DFT results

According to ωB97X-D3(BJ), the transition state of the gas-phase oxidative addition Ru(CO)3 + H2O → RuH(OH)(CO)3 (singlet path) has a breaking oxygen–hydrogen bond distance of 1.41 Å, an O-H Mayer bond order (breaking bond) of 0.35, an incipient Ru–O bond distance of 2.08 Å, a Mayer bond order of the developing ruthenium–oxygen bond of 0.50, an incipient Ru–H bond distance of 1.62 Å and a Mayer bond order of the developing ruthenium–hydrogen bond of 0.63.

At the ωB97X-D3(BJ) level, gaseous OH⁻ (singlet, anion of: hydroxyl radical) shows a distance between O and H of 0.965 Å.

At the ωB97X-D3(BJ) level, the gas-phase oxidative addition RhCp + CH3OH → RhH(CH3O)Cp shows an internuclear distance R(O-H) of the ruptured bond in the reaction product of 2.44 Å, a residual O···H Mayer bond order in the product after cleavage of that bond of 0.00, a newly formed Rh–O bond distance in the product of 2.02 Å, a Mayer bond order of the new Rh-O bond in the product of 0.60, a newly formed Rh–H bond distance in the product of 1.54 Å and a Mayer bond order of the new Rh-H bond in the product of 0.90.

According to ωB97X-D3(BJ), the transition state of the gas-phase oxidative addition MoCl4 + CH3OH → MoH(CH3O)Cl4 (singlet path) has a breaking oxygen–hydrogen bond distance of 1.45 Å, an O-H Mayer bond order (breaking bond) of 0.16, an incipient Mo–O bond distance of 2.04 Å, a Mayer bond order of the developing molybdenum–oxygen bond of 0.74, an incipient Mo–H bond distance of 1.63 Å and a Mayer bond order of the developing molybdenum–hydrogen bond of 0.71.

According to ωB97X-D3(BJ), the gas-phase transition state leading from IrCl(CO)$_3$ and H$_2$O to the oxidative-addition product IrH(OH)Cl(CO)$_3$ (singlet path) has a breaking oxygen–hydrogen bond distance of 1.38 Å, an O-H Mayer bond order (breaking bond) of 0.33, an incipient Ir–O bond distance of 2.14 Å, a Mayer bond order of the developing iridium–oxygen bond of 0.52, an incipient Ir–H bond distance of 1.66 Å and a Mayer bond order of the developing iridium–hydrogen bond of 0.59.

According to ωB97X-D3(BJ), the gas-phase oxidative addition Co(CH2CHCH2)(CO)2 + H2O → CoH(CH2CHCH2)(OH)(CO)2 (remark: a species has a lower, rearranged form) has an internuclear distance R(O-H) of the ruptured bond in the reaction product of 2.39 Å, a residual O···H Mayer bond order in the product after cleavage of that bond of 0.04, a newly formed Co–O bond distance in the product of 1.91 Å, a Mayer bond order of the new Co-O bond in the product of 0.89, a newly formed Co–H bond distance in the product of 1.47 Å and a Mayer bond order of the new Co-H bond in the product of 0.76.

At the ωB97X-D3(BJ) level, the formation of SiH$_3$N(CH$_2$)(CH$_3$) and H$_2$O from SiH$_3$N(CH$_3$)$_2$ and OH via gas-phase abstraction shows a new O–H bond length in the second product of 0.96 Å, a Mayer bond index for the O-H bond formed in the second product of 1.00 and an O Hirshfeld charge (product 2) of -0.33 e.

At the ωB97X-D3(BJ) level, the reactant-complex minimum on the gas-phase potential energy surface for the oxidative addition W(CO)$_5$ + H$_2$O → WH(OH)(CO)$_5$ (singlet) shows an interatomic distance R(O-H) for the bond cleaved during the reaction of 0.97 Å, an oxygen-hydrogen bond order from Mayer analysis for the bond that the reaction breaks of 0.96, a distance between the W and O atoms that become bonded in the reaction of 2.36 Å, a tungsten-oxygen bond order from Mayer analysis for the bond that the reaction forms of 0.29, a distance between the W and H atoms that become bonded in the reaction of 2.88 Å and a tungsten-hydrogen bond order from Mayer analysis for the bond that the reaction forms of 0.00.

At the ωB97X-D3(BJ) level, the gas-phase oxidative addition Mo(CO)5 + H2O → MoH(OH)(CO)5 shows an internuclear distance R(O-H) of the ruptured bond in the reaction product of 3.64 Å, a residual O···H Mayer bond order in the product after cleavage of that bond of 0.02, a newly formed Mo–O bond distance in the product of 2.06 Å, a Mayer bond order of the new Mo-O bond in the product of 0.94, a newly formed Mo–H bond distance in the product of 1.72 Å and a Mayer bond order of the new Mo-H bond in the product of 0.69.